Calculated properties

Task: estimate the r2SCAN+rVV10 result for three-coordinated Si defect (2 × Si, 1 × O neighbors) near the interface of Si(001) with HfSiO4 (0.6 Å into the Si from interface 2, the lower (001) face of Si against HfSiO4, total charge 0, reaction: Si• + H2O → Si-OH + H) (remark: one path at one site in one model; the bonds that change differ from those named; the released atom ends up bonded, not free; the products have a lower arrangement; not checked against measurements).
Answer: final-state energy, EFS, with the bare neutral dangling bond and H2O in the gas phase as the energy zero -0.73 eV